Calculated properties

[r2SCAN+rVV10] bare silicon (001) surface with a 2×1 reconstruction, band of the bend of SiH bonded to three Si (2 modes per cell) at the reacting site after the step SnH4(g) → SnH3* + H* (at the two atoms of one dimer (bare Si and bare Si)), slab model with a cell area of 2.4 nm² (remark: not checked against measurements; this method's intensities are noisy on Si and Ge, and weak ones by twofold or more; the product may have lower forms): infrared intensity (per cell, field normal to the surface) = 3.0 km/mol
[PBEsol] hydroxylated α-cristobalite SiO2(101) (single silanols, 4.9 OH/nm²), band of the O-H stretch of OH bonded to Hf and Si (one mode per cell) at the reacting site before the step Hf-O-H* + SiCl4 → Hf-O-SiCl3* + HCl (earlier: HfCl4 binds at O-H and loses Cl as HCl, then H2O replaces the grafted group's Cl with OH, releasing HCl (three times)), slab model with a cell area of 1.6 nm² (remark: not checked against measurements): infrared intensity (per cell, field normal to the surface) = 23 km/mol
[PBEsol] β-Si3N4(0001) with 6.0 NH2/nm² and 6.0 NH/nm², band of the antisymmetric N-H stretch of NH2 bonded to Si (2 modes per cell) at the reacting site after the step N-H* + Hf(NEtMe)4 → N-Hf(NEtMe)3* + HNEtMe, slab model with a cell area of 1.5 nm² (remark: not checked against measurements; the product may have lower forms; rough, from few k-points): infrared intensity (per cell, summed over both in-plane directions) = 46 km/mol